Simulation summary

Calculations on ScNbO$_4$ (I4$_1$/a, No. 88) with SevenNet-0 (machine-learned potential) yield a total-energy difference E − E_P$\bar{4}$m2 of -99.55 meV/atom.